First-principles data

| formula | case | functional | remark | ΔΦB,n (> 0 when the effective work function increases) [eV] |
|---|---|---|---|---|
| oxygen vacancy in TiN(001)/amorphous Al₂O₃/TiN(001) capacitor stack with 5.2 nm⁻² of additional oxygen | interface #1, 1.9 Å from the electrode's outermost atomic layer, first shell of 2 Al and 1 Ti, 8.6×10¹³/cm² | GGA-PBEsol | one site in one model; includes a wider rearrangement of the stack; only its sign was checked against measurements | -0.59 |